Crystal & Space group & Method & Remark & Formation energy referenced to the Fm$\bar{3}$m phases of K$_2$MnCl$_6$ and K$_2$MnI$_6$ [meV atom⁻¹] \\
\hline
tetragonal K$_2$MnI$_2$Cl$_4$ & I4/mmm & LDA & doubtful: it includes the strain energy of another functional's geometry & 18.33 \\